r2SCAN ΔSCF on HSE06 geometries predicts that a Si atom (bonded to 4 O at 1.58 to 1.74 Å; 2.3 Å from the defect's centre; 2.4 Å into the amorphous SiO2 from the interface) at interstitial H (charge +1; 1.3 Å into the amorphous SiO2 from the interface) in a stack of SiO2/strained-Si0.75Ge0.25(110) (in-plane lattice constant of Si) (remark: atoms' shifts narrowly missed their lab check; one small model of the interface; the frozen core made Si's shifts 12% too large in test molecules) has a Si 2p BE shift vs. the same atom without the defect of 1.24 eV.
r2SCAN on HSE06 geometries predicts that Ca_i in diamond cubic Si (charge +1, spin 1/2, about C3v symmetry, nucleus: Si with 4 Si at 2.35 to 2.36 Å, 5.98 Å from the atom with the most spin, mean of 3 alike) (remark: probably depends on the cell's size) has a Voronoi spin population of the atom of 0.006 electrons.
ωB97M(2)//PBE0-D3(BJ) gives the gas-phase reaction [Ga(NCO)3]2 → 2 Ga(NCO)3 (remark: not checked against measurements) a Δ_dissH(298 K) of 158.7 kJ mol⁻¹.
DD-RSH-CAM predicts that C on Ce's site in ceria (CeO2) (Fm-3m) (remark: r2SCAN misplaces the host's 4f levels; a charge may not be stable; the carriers may be the host's own) has an ε(0/2-) − Ev of 4.93 eV and an Ec − ε(0/2-) of 0.20 eV.